Computed values

compound & symmetry & system & theory & result \\
\hline
Sc6TeSe & Amm2 & - & DFT (r2SCAN) & distance from Sc to its farthest first-shell neighbor 3.383 Å \\
TaNbSi$_2$ & R-3m & - & DFT (PBEsol) & D(E) averaged from about 0.2 eV below to about 0.2 eV above E$_F$ 0.630 states/eV per atom; Fermi velocity averaged over the Fermi surface 5.039 10⁵ m/s \\
Al$_5$N$_3$O$_3$ & Pmm2 & - & DFT (r2SCAN) & electron effective mass 0.53 m_e \\
Rh$_7$Sn$_3$ & C2/m & -3% [010] uniaxial strain & DFT (PBEsol) & D(E) averaged from about 0.2 eV below to about 0.2 eV above E$_F$ 0.664 states/eV per atom; strain energy E$_s$ 7.766 meV/atom; uniaxial stress σ (positive in tension) -5.158 GPa \\
Li$_2$Y$_2$SiS$_6$ & Cc & - & DFT (PBEsol) & heat of formation -1.48 eV atom⁻¹ \\
In$_3$Al$_2$B$_3$P$_8$ & P222 & +2% (010) biaxial strain, out-of-plane dimension fixed & PET-OMAD-S+D3(BJ) (machine-learned potential) & strain energy E$_s$ 9.792 meV/atom; average in-plane stress (tensile positive) 4.184 GPa \\
Hf3ZrO8 & Cc & - & SevenNet-0+D3(BJ) (machine-learned potential) & v$_t$ (polycrystal) 2.832 km s⁻¹; θ$_D$ from the mean sound velocity 437.8 K \\
In$_2$Ru & P4/mmm & - & DFT (PBEsol) & heat of formation -0.07 eV atom⁻¹ \\
Mg2Zn3O5 & Imm2 & -1.5% biaxial strain in the (001) plane & DFT (r2SCAN) & strain energy E$_s$ 1.834 meV/atom; average in-plane stress (tensile positive) -1.694 GPa \\
C$_4$H$_6$O$_2$Se$_2$ & P-1 & using the C$_4$H$_6$O$_2$S$_2$ cell parameters & r2SCAN0 & computed energy gap 3.67 eV \\
zinc orthovanadate & C2/m & - & DFT (PBEsol) & lowest optical-branch frequency at the BZ center (negative for an imaginary mode) 81.59 cm⁻¹; mean high-frequency relative permittivity 4.436; direction-averaged n(0) 2.106 \\
Al$_6$N$_2$P$_3$As & Cm & - & PET-OMat-S (machine-learned potential) & bulk modulus B$_0$ 97 GPa \\